First-principles data

gold, (001)-oriented film, thickness ≈ 10 Å, Pt substituted for the outermost Au
functional: RPBE
work function: 5.7 eV

ordered Sb2S1.5Se1.5 in Pmn2_1, orthorhombic, free-standing 2D crystal, 2-layer stack
functional: PBE+D3(BJ)
electron affinity: 4.3 eV

Al3InPAs3 in Amm2, orthorhombic, neutral V(As) defect (next to 3 Al and 1 In), supercell size: 32 atoms
functional: LDA
remark: doubtful: the moment doesn't fit the electron count, so bands are partly filled on this k-mesh
net spin moment of the cell: 0.872 μB
largest spin moment on one atom: 0.166 μB

B-niobium(V) oxide, F(O) defect (next to 3 Nb), 1 of 20 replaced
functional: GGA-PBEsol
lattice constant a: 12.93 Å
lattice constant b: 4.888 Å
lattice constant c: 5.528 Å
mean distance from the doped site to its 3 nearest neighbours: 2.230 Å
change in volume per atom: 1.096 %

ruthenium(IV) oxide(001) slab in P4_2/mnm, tetragonal, slab thickness = 7.7 Å
functional: MACE-MPA-0 (machine-learned potential)
surface energy: 1.7 J/m²

Sc2Au2SnGe in P-4m2
functional: GGA-PBEsol
volume: 21 Å³ per atom

Ga2BP3 in Cc, neutral P vacancy (site 1 of 3), 36-atom cell
functional: LDA
largest shift of a host atom: 0.565 Å

ordered In0.75Ga0.25Te(100) slab in I-42m, tetragonal, slab thickness = 4.1 Å
functional: GGA-PBE
remark: doubtful: it includes the strain energy of another functional's geometry
surface energy: 0.2 J/m²